Computed values

single Ta atom on freestanding monolayer 1H-WS$_2$ with an O_S substitutional defect in the upper face, at the saddle point for penetration through the sheet; r2SCAN+rVV10; height above the sheet's mid-plane -0.92 Å; Bader charge of Ta 1.62 e; Hirshfeld moment of Ta 0.18 μB; net spin moment 1 μB; shortest Ta-O distance 2.04 Å; shortest Ta-S distance 2.31 Å
perovskite SrTiO3 with 4 Ca for Sr in 8 formula units, one quasi-random cell, (001) film clamped to the lattice of SrMoO3, space group Pm; DFT-LDA (remark: not checked against measurements; the perovskite cell's tilts and polarity may come from its cation order; for one orientation of the dopants); strain energy relative to the stress-free cell 47.1 meV per formula unit
Ni(acac)2 adsorbed on Si-terminated NiSi2(111), acac: acetylacetonate; rev-vdW-DF2 (remark: this method missed its lab check); adsorption energy (negative if bound) -1.79 eV; formation energy (against Ni(s), CH4(g), H2O(g) and H2(g)) 9.36 eV
amorphous In-Ga-Zn oxide (In:Ga:Zn = 2:2:1), Ga atom (bonded to 4 O at 1.83 to 1.89 Å), defect-free, quenched sample 6; LAK on r2SCAN geometries (remark: such values missed their lab check; a learned potential made the glass); quadrupole coupling C_Q of ⁷¹Ga -11.7 MHz
α-quartz SiO$_2$(0001) with 9.7 geminal OH groups per nm², etch step (*O)2Si(OH)2 + HF(g) → (*O)SiF(OH)2 + *OH (HF breaking the Si-O back bond, with a neighbouring group of the surface as the proton's relay), surface area of 1.44 nm² per cell; r2SCAN+rVV10 (remark: this method missed its lab check on barriers; a higher saddle may lie on the way); activation barrier (from the adsorbed state) 1.77 eV; transition-state energy (relative to the separated reactants) 1.19 eV; reverse barrier 0.76 eV
rearranged, fluorinated (10-10) surface of wurtzite ZnO with fluorine on it, after adsorbing 3.0 molecules of HF per square nanometer, reaction HF(g) → HF(surface, split or whole), surface area of 1.34 nm² per cell; RPBE//r2SCAN+rVV10 (remark: not checked against measurements; a rebuilt layer, which a real surface needn't reach); mean reaction energy (from zero up to this coverage) -0.50 eV; mean reaction energy (from 1.5 per nm² up to this coverage) -0.27 eV
isolated W atom on unsupported graphene with a carbon divacancy; RPBE on r2SCAN+rVV10 geometries (remark: the same calculation in r2SCAN+rVV10 missed its lab check); binding energy (at its deepest site, against the free atom, positive if bound) 7.19 eV; energy relative to the free atom (at the transition state for passing through) -5.46 eV; energy relative to an adatom on the pristine sheet (at its deepest site) -7.13 eV; energy relative to an adatom on the pristine sheet (at the transition state for passing through) -5.41 eV
the gas-phase dissociative electron attachment e⁻ + HONO → NO2 + H⁻, parent molecule: nitrous acid; PBE0-D3(BJ)//ωB97X-D3(BJ) (remark: not checked against measurements); thermochemical threshold energy at 0 K 2.45 eV